{"compound": "Pt3AgCu8", "system": "(001) thin film, around 13 Å thick, {111} surface in the parent cubic setting, substitutional Co on the outermost Cu sites", "method": "r²SCAN", "remark": "doubtful: the cells may differ in a second way, such as a distortion that only some of them made, so their differences needn't come from the stated change", "electronic DOS in a window of about ±0.2 eV centered on the Fermi energy [states/eV per atom]": 0.512}
{"compound": "monoclinic Sr2Ga2Ge", "space_group": "C2/m", "method": "GGA-PBEsol", "electronic DOS in a window of about ±0.2 eV centered on the Fermi energy [states/eV per atom]": 0.383}
{"compound": "tetragonal Ti3SnC(1 0 0) slab", "space_group": "P4/mbm", "system": "11.8 Å thick", "method": "HSE", "electronic DOS in a window of about ±0.2 eV centered on the Fermi energy [states/eV per atom]": 0.608}
{"compound": "cubic AuSnBi(1 1 0) slab", "space_group": "F-43m", "system": "9.7 Å thick", "method": "vdW-DF-C09", "remark": "doubtful", "electronic DOS in a window of about ±0.2 eV centered on the Fermi energy [states/eV per atom]": 0.565}
{"compound": "Fe5WSi4", "space_group": "P4/mmm", "system": "(110) surface, 3.8 Å film", "method": "HSE", "electronic DOS in a window of about ±0.2 eV centered on the Fermi energy [states/eV per atom]": 0.322, "electron spin polarization in an energy window around EF [%]": 47.26, "largest local spin magnetic moment μ_spin [Bohr magnetons]": 2.897}
{"compound": "Pt4Cu", "space_group": "I4/m", "method": "DFT-LDA", "electronic DOS in a window of about ±0.2 eV centered on the Fermi energy [states/eV per atom]": 1.289}
{"compound": "hexagonal MnCuGa(11-20) slab", "space_group": "P-6m2", "system": "10.2 Å thick", "method": "HSEsol", "electronic DOS in a window of about ±0.2 eV centered on the Fermi energy [states/eV per atom]": 0.268, "electron spin polarization in an energy window around EF [%]": -24.53, "largest local spin magnetic moment μ_spin [Bohr magnetons]": 4.184}
{"compound": "cubic Rh(0 0 1) slab", "space_group": "Fm-3m", "system": "9.4 Å thick", "method": "optB88-vdW", "electronic DOS in a window of about ±0.2 eV centered on the Fermi energy [states/eV per atom]": 1.530}
{"compound": "Er", "space_group": "P63/mmc", "experimental value": "ordered moment 9 μB (hcp, for Er, neutron diffraction)", "method": "HISS", "electronic DOS in a window of about ±0.2 eV centered on the Fermi energy [states/eV per atom]": 0.663, "electron spin polarization in an energy window around EF [%]": -9.89, "largest local spin magnetic moment μ_spin [Bohr magnetons]": 2.102}
{"compound": "tetragonal CaNiCN(1 0 0) slab", "space_group": "P4/nmm", "system": "5.1 Å thick", "method": "HSE", "remark": "doubtful", "electronic DOS in a window of about ±0.2 eV centered on the Fermi energy [states/eV per atom]": 0.353}
{"compound": "tetragonal ZrPd2Au(1 0 0) slab", "space_group": "I4/mmm", "system": "8.1 Å thick", "method": "SCAN+rVV10", "electronic DOS in a window of about ±0.2 eV centered on the Fermi energy [states/eV per atom]": 0.808}
{"compound": "tetragonal Sc3Pd2Cu(1 1 0) slab", "space_group": "P4/mmm", "system": "6.9 Å thick", "method": "GGA-PBEsol", "electronic DOS in a window of about ±0.2 eV centered on the Fermi energy [states/eV per atom]": 0.814}
{"compound": "hexagonal Ru7Co(11-20) slab", "space_group": "P-6m2", "system": "5.4 Å thick", "method": "DFT-LDA", "electronic DOS in a window of about ±0.2 eV centered on the Fermi energy [states/eV per atom]": 1.583, "electron spin polarization in an energy window around EF [%]": -3.82, "largest local spin magnetic moment μ_spin [Bohr magnetons]": 1.406}
{"compound": "La3IrAu", "space_group": "Cmcm", "system": "(110) surface, 11.9 Å film", "method": "GGA-PBEsol", "electronic DOS in a window of about ±0.2 eV centered on the Fermi energy [states/eV per atom]": 1.008}
{"compound": "cubic ordered Mg0.5Zn0.5Sc", "space_group": "Fm-3m", "method": "r²SCAN", "electronic DOS in a window of about ±0.2 eV centered on the Fermi energy [states/eV per atom]": 0.913, "mean carrier speed at the Fermi energy [10⁵ m/s]": 2.728}
{"compound": "tetragonal Mn2CoAl(1 1 0) slab", "space_group": "P4mm", "system": "8.0 Å thick", "method": "r²SCAN", "electronic DOS in a window of about ±0.2 eV centered on the Fermi energy [states/eV per atom]": 0.498, "electron spin polarization in an energy window around EF [%]": -31.04, "largest local spin magnetic moment μ_spin [Bohr magnetons]": 4.007}
{"compound": "triclinic MnS5F", "space_group": "P1", "system": "freestanding sheet, 2-layer-thick film", "method": "rVV10", "electronic DOS in a window of about ±0.2 eV centered on the Fermi energy [states/eV per atom]": 0.303, "electron spin polarization in an energy window around EF [%]": 17.66, "largest local spin magnetic moment μ_spin [Bohr magnetons]": 3.453}
{"compound": "tetragonal MnAlSi(0 0 1) slab", "space_group": "P4/nmm", "system": "22.8 Å thick", "method": "r²SCAN", "electronic DOS in a window of about ±0.2 eV centered on the Fermi energy [states/eV per atom]": 0.352, "electron spin polarization in an energy window around EF [%]": 27.53, "largest local spin magnetic moment μ_spin [Bohr magnetons]": 2.384}
{"compound": "tetragonal SrAuCuSi2(1 0 0) slab", "space_group": "I-4m2", "system": "4.2 Å thick", "method": "vdW-DF3-opt2", "electronic DOS in a window of about ±0.2 eV centered on the Fermi energy [states/eV per atom]": 0.552}
{"compound": "hexagonal Ir3Co(11-20) slab", "space_group": "P-6m2", "system": "5.4 Å thick", "method": "GGA-PBEsol", "electronic DOS in a window of about ±0.2 eV centered on the Fermi energy [states/eV per atom]": 1.516, "electron spin polarization in an energy window around EF [%]": -10.81, "largest local spin magnetic moment μ_spin [Bohr magnetons]": 1.865}
{"compound": "Heusler ScPd2In(1 1 0) slab", "space_group": "Fm-3m", "system": "6.9 Å thick", "method": "rVV10", "electronic DOS in a window of about ±0.2 eV centered on the Fermi energy [states/eV per atom]": 0.687}
{"compound": "rhombohedral YAgAl4Ge2(10-10) slab", "space_group": "R-3m", "system": "3.6 Å thick", "method": "GGA-PBEsol", "electronic DOS in a window of about ±0.2 eV centered on the Fermi energy [states/eV per atom]": 0.568}
{"compound": "hexagonal HfMo2N3(10-10) slab", "space_group": "P6322", "system": "4.3 Å thick", "method": "rMS-RPBEl", "electronic DOS in a window of about ±0.2 eV centered on the Fermi energy [states/eV per atom]": 0.598}
{"compound": "orthorhombic Pd3As2", "space_group": "Ibam", "method": "MGGAC", "electronic DOS in a window of about ±0.2 eV centered on the Fermi energy [states/eV per atom]": 0.380}